Calculated properties

According to r2SCAN molecular dynamics, the recoil ejection of O from the surface of fluorinated bixbyite In2O3(111), with 10.1 F per nm² (O atom 2.36 Å below the topmost atom, with 4 O-In bonds to the surface, 8.522 eV recoil along the outward surface normal, 1.78 nm² cell, 0 K, single trajectory) has a kinetic energy of the O along the normal (at 66.39 fs) of 0.55 eV and a kinetic energy of the O along the normal (at 84.39 fs) of 0.43 eV.
According to r2SCAN molecular dynamics, the recoil ejection of O from the surface of initially bare cubic TaN(100), then modified (added O: 2.6 per nm²) (one trajectory with 9.244 eV imparted along the outward normal to the topmost atom, O, held to the surface by 1 O-Ta bond, 0.77 nm² surface cell at 0 K) has a kinetic energy of the O along the normal (at 5.46 fs) of 6.04 eV, a kinetic energy of the O along the normal (at 12.84 fs) of 2.97 eV, a kinetic energy of the O along the normal (at 23.18 fs) of 1.59 eV, a kinetic energy of the O along the normal (at 34.46 fs) of 1.03 eV and a kinetic energy of the O along the normal (at 50.81 fs) of 0.72 eV.
At the r2SCAN molecular dynamics level, the recoil ejection of O from the surface of reconstructed bare β-Ga2O3(010) (25° off-normal (outward) kick at a random open azimuth to the topmost O with 2 O-Ga bonds to the surface, 9.37 eV, one trajectory, 1.37 nm² cell, 0 K) shows a kinetic energy of the O along the normal (at 6.11 fs) of 6.37 eV, a kinetic energy of the O along the normal (at 11.99 fs) of 4.67 eV, a kinetic energy of the O along the normal (at 18.6 fs) of 3.30 eV, a kinetic energy of the O along the normal (at 28.5 fs) of 2.01 eV, a kinetic energy of the O along the normal (at 39.74 fs) of 1.17 eV and a kinetic energy of the O along the normal (at 53.99 fs) of 0.71 eV.
At the r2SCAN molecular dynamics level, the recoil ejection of O from the surface of Ir(111), with a quarter layer of O in fcc hollows (2×2) (4.96 eV primary knock-on atom O in the topmost position, 3 O–Ir bonds to the slab, directed along the normal toward vacuum, 1.02 nm² cell, 0 K, one simulation) shows a kinetic energy of the O along the normal (at 7.31 fs) of 3.53 eV, a kinetic energy of the O along the normal (at 17.17 fs) of 1.47 eV, a kinetic energy of the O along the normal (at 32.47 fs) of 0.69 eV and a kinetic energy of the O along the normal (at 50.47 fs) of 0.43 eV.